Computed values

When the Pb_In defect (6-fold site) in In2Ga2S3Te (space group Pm) (1 in 8) is calculated with TASK, the total spin moment per cell is 1 μB and the largest local spin magnetic moment μ_spin is 0.260 μB.
When a (10-10) slab of Rh2In2Sn (about 8 Å thick (on the ordered crystal's own axes)) is calculated with DFT-PBEsol, the average DOS within approximately ±0.2 eV of the Fermi level is 0.544 states/eV per atom.
We ran DFT-r2SCAN on the neutral V_Ba defect in Ba2Ag4SnGe3 (space group P-4m2) (30-atom cell, from the pure elements) and found that its formation energy E_f is 3.94 eV.
We ran DFT-r2SCAN on Mn2Fe10CoNi (space group Amm2) and found that its average DOS within approximately ±0.4 eV of the Fermi level is 0.899 states/eV per atom, its DOS spin polarization near EF is -30.51 % and its largest local spin magnetic moment μ_spin is 2.729 μB.
When a neutral Xe interstitial in Ti3TaC2 (space group R-3m) (24-atom cell) is calculated with DFT-PBEsol, the average DOS within approximately ±0.4 eV of the Fermi level is 0.585 states/eV per atom.
When the neutral Fe_Ni defect in Fe2CoNi (space group Cm) (36-atom cell, from the pure elements) is calculated with DFT-r2SCAN, the formation energy E_f is -0.15 eV.
When a neutral As vacancy (site 2 of 7) in In4GaAl2As7 (space group R3m) (42-atom cell, from the pure elements) is calculated with PET-MAD-S 1.6 (machine-learned potential), the formation energy E_f is 3.16 eV.
When the (010) face of FeCo3Pd3 (space group Imm2) (7.1 Å film) is calculated with PET-OMat-S (machine-learned potential), the surface formation energy is 1.96 J/m2.
When Ag2CdGeSe3Te (space group Amm2) is calculated with DFT-r2SCAN, the formation energy from the elements is -0.28 eV/atom.
We ran DFT-r2SCAN on the (100) surface of MgTl2Cl4 (space group C2/m) (11.6 Å film) and found that its theoretical band gap is 3.72 eV.
We ran DD-RSH-CAM on AlGa5Si6P6 (space group Cm) and found that its theoretical band gap is 1.67 eV.
When Sr6InAl (space group I4/mmm) is calculated with rMS-RPBEl, the average DOS within approximately ±0.2 eV of the Fermi level is 0.881 states/eV per atom.
We ran HISS on the (110) face of ScAu2Zn (space group Fm-3m) (9.2 Å film) (remark: doubtful) and found that its electron work function is 4.06 eV.
When the neutral P_Ge defect in PbGeP2O8 (space group C2/c) (48-atom cell) is calculated with DFT (LDA), the theoretical widest gap in the density of states around EF is 2.873 eV and the theoretical energy separation between the highest filled and lowest empty states is 0.155 eV.
We ran PET-OMat-S (machine-learned potential) on the neutral S_i defect in WVS2Se2 (space group Pm) (24-atom cell, from the pure elements) (remark: doubtful: it includes the strain energy of another functional's geometry) and found that its formation energy E_f is 1.94 eV.
When Ti2Sb2TeSe (space group Imm2) is calculated with SCAN+rVV10 (remark: doubtful: it includes the strain energy of another functional's geometry), the mixing enthalpy with respect to Immm TiSbTe and Immm TiSbSe is 19.46 meV per atom.